ordered Hg<sub>0.25</sub>Zn<sub>0.75</sub>Se (P-43m, No. 215), (310) surface plane by r2SCAN (remark: perhaps lowered by a distortion) → surface energy γ 0.42 J m⁻²